Calculations on W_Zn in Zn2WO4 in C2/c, #15 with HSE06 yield a (2+/3+) CTL above the VBM of 0.07 eV, a (2+/3+) CTL below the CBM of 1.80 eV, a (1+/2+) CTL above the VBM of 0.45 eV, a (1+/2+) CTL below the CBM of 1.42 eV, a (0/1+) CTL above the VBM of 0.61 eV and a (0/1+) CTL below the CBM of 1.26 eV. Calculations on O_N in Ca6GaN5 in P63/mcm, #193 (Wyckoff 4d, x = 1/3, y = 2/3, z = 0, chemical potentials most favourable to this defect) with r2SCAN with HSE06 band edges yield a formation energy ΔE_f with the Fermi level at the center of the bandgap of -0.54 eV. With r2SCAN, we obtain for the (100) face of Ag4OF2 in C2/m, #12 (terminated by a half-occupied layer of F, with 2 Ag beneath) a mean in-plane tensile surface stress of -0.4 N/m. With r2SCAN with HSE06 band edges, we obtain for v_In in InSbO4 (indium antimonate) in P21/c, #14 a (3−/2−) CTL above the VBM of 2.02 eV and a (3−/2−) CTL below the CBM of 0.71 eV. With r2SCAN+rVV10 with HSE06 band edges, we obtain for Po_i in GaPoBr in P21/c, #14 (remark: further charges may be stable) a N_unpaired (q = +2) of 0.00, a N_unpaired (q = 0) of 0.00, a N_unpaired (q = -1) of 1 and a N_unpaired (q = -2) of 0.00. Calculations on the (001) face of ZrNi2Si2 in I4/mmm, #139 (terminated by a half-occupied layer of Zr, with Si beneath) with r2SCAN yield a surface energy of 2.32 J/m^2. Calculations on Ga on Ge's site in Na2Ga2GeO6 in C2/m with r2SCAN with HSE06 band edges (remark: further charges may be stable) yield a (1−/0) CTL above the VBM of 1.47 eV and a (1−/0) CTL below the CBM of 3.68 eV. With r2SCAN, we obtain for the (101) surface of HfTi2Pd4Sb4 in I-42m (ending in Sb over Pd, from the bulk band edges) a conduction band minimum below the vacuum level of 4.16 eV. Calculations on the (110) surface of Sr2ZnSi2O7 in P-421m (ending in SiO over 2 O, from the bulk band edges) with HSE06 yield an ionization potential of 7.51 eV. Calculations on P on S's site in IrSiS in P21/c (in the growth that favours it most) with r2SCAN with HSE06 band edges yield a formation energy ΔE_f with the Fermi level at the center of the bandgap of 1.28 eV. With HSE06, we obtain for the (01-12) surface of WTeO6 in R-3 (ending in half a plane of O over 2 O and WTe, from the bulk band edges) a conduction band minimum below the vacuum level of 6.03 eV. With r2SCAN, we obtain for the (110) face of austenite (elemental iron) (Fe-terminated, with Fe beneath) a change in distance of the outermost Fe atoms from the slab midplane on relaxation of -0.07 Å. With r2SCAN, we obtain for the (100) face of Sr2ZnO3 in Pnma, #62 (O-terminated, with Sr beneath) a change in distance of the outermost O atoms from the slab midplane on relaxation of -0.40 Å. With r2SCAN with HSE06 band edges, we obtain for O_i in Au2(Se2O5)(SeO3)2 in C2/c, #15 (in equilibrium with the host's decomposition products) a formation energy ΔE_f with the Fermi level at the center of the bandgap of 1.22 eV. With HSE06, we obtain for the (010) surface of Ba2MgO3 in C2/c (ending in 2 Ba over 2 O, from the bulk band edges) an ionization potential of 3.74 eV. With r2SCAN with HSE06 band edges, we obtain for a manganese atom occupying an yttrium lattice site in strontium yttrium aluminum oxide (Sr6Y2Al4O15) in #5 a (0/1+) CTL above the VBM of 1.82 eV, a (0/1+) CTL below the CBM of 3.91 eV, a (1−/0) CTL above the VBM of 2.86 eV and a (1−/0) CTL below the CBM of 2.86 eV. With r2SCAN, we obtain for the (001) face of BaAg2CuV2O8 in P-1, #2 (terminated by a half-occupied layer of Cu, with O, O, Ag, O, V, O and Ba beneath) a computed surface gap of 0.43 eV. Calculations on the (023) face of karrooite (magnesium dititanate) (O-terminated, with O and O beneath) with r2SCAN yield a change in distance of the outermost O atoms from the slab midplane on relaxation of 0.02 Å. Calculations on Sr_Zr-Ga_Zr in monoclinic zirconium(IV) oxide with HSE06 (remark: the host may rearrange around Ga_Zr–Sr_Zr(0); the host may rearrange around Ga_Zr–Sr_Zr(-1)) yield a (1−/0) CTL above the VBM of 0.61 eV and a (1−/0) CTL below the CBM of 4.60 eV. With r2SCAN, we obtain for the (100) face of LuBiO3 in Pnma, #62 (terminated by 2 O, with BiO, 2 Lu, BiO, 2 O, 2 O and BiO beneath) a change in distance of the outermost O atoms from the slab midplane on relaxation of -0.23 Å. With r2SCAN+rVV10, we obtain for the (Pb_Se + Se_Pb) defect complex in PbSe (lead monoselenide) in Cmcm, #63 (charge: 0) an antisite pair formation energy (nearby sites) of 3.59 eV. Calculations on the (110) face of Ba2ZnGe2O7 in P-421m, #113 (GeO-terminated, with 2 O beneath, from the bulk band edges) with r2SCAN yield a conduction band minimum below the vacuum level of 3.07 eV. Calculations on the (11-1) surface of NiP2O6 in C2/c (ending in O (out of PO) over P, O, O (out of NiO), O and 2 O, from the bulk band edges) with HSE06 yield an ionization potential of 10.27 eV. Calculations on interstitial vanadium in brannerite-type zinc metavanadate with DD-RSH-CAM (remark: further charges may be stable) yield a (4+/5+) CTL above the VBM of 1.54 eV, a (4+/5+) CTL below the CBM of 3.67 eV, a (2+/4+) CTL above the VBM of 1.74 eV, a (2+/4+) CTL below the CBM of 3.46 eV, a (1+/2+) CTL above the VBM of 3.27 eV and a (1+/2+) CTL below the CBM of 1.93 eV.